Computed values

* RuGeSi [P4/nmm], (001) surface, 5.4 Å film: mBEEF computed band gap 0.00 eV
* MgPo [F-43m]: TASK computed band gap 3.18 eV